Mn4HgO5 (space group I4/m, #87) (no spin) was studied in r2SCAN meta-GGA, where its near-Fermi-level density of states (DOS, window half-width ≈ 0.4 eV) equals 1.238 states/eV per atom and its E − EFM (FM-initialized reference) equals 2709 meV per Mn atom.
BaCo2Si (space group Pmmn, #59) was studied in DFT (PBEsol), where its near-Fermi-level density of states (DOS, window half-width ≈ 0.2 eV) equals 1.141 states/eV per atom, its spin polarisation of the electronic states near the Fermi level equals -66.24 % and its largest local magnetic moment (spin contribution) equals 0.945 Bohr magnetons.
Within DFT-LDA, Ga2Se3S2 (space group Cm, #8) (remark: doubtful) is found to have a mh* (harmonic average over directions) of 0.559 m0.
Pd5SnP (space group P4/mmm) was studied in LAK, where its volume equals 16.6 A^3/atom.